Simulation summary

* amorphous InGaZnO4 (cooled at 270 K/ps), 14 O atoms (those within 4 Å of the defect) at an O vacancy holding one H (charge +1; as H on metal; the missing O was bonded to 2 In and 1 Zn; nearest metals Zn at 1.9 Å, In at 2.1 Å, In at 2.3 Å, Ga at 3.2 Å and Ga at 3.3 Å): r2SCAN (remark: not checked against measurements; a learned potential made the glass; without the cell's charged background, about 0.2 eV higher per unit of positive charge) mean initial-state O 1s binding-energy shift (relative to the same atoms without the defect) 0.20 eV
* HfO₂/SiO₂ (IL)/Si(110), model's 24 O atoms bonded to two Si in the amorphous SiO2 on the channel's lower face in a stack: PBEsol on HSE06 geometries (remark: atoms' shifts narrowly missed their lab check; one small model of the interface; includes this model's interface dipole) mean initial-state O 1s binding-energy shift (relative to the mean line inside the amorphous SiO2 on the channel's upper face) -0.20 eV, lowest initial-state O 1s binding-energy shift (relative to the mean line inside the amorphous SiO2 on the channel's upper face) -0.63 eV, highest initial-state O 1s binding-energy shift (relative to the mean line inside the amorphous SiO2 on the channel's upper face) 0.22 eV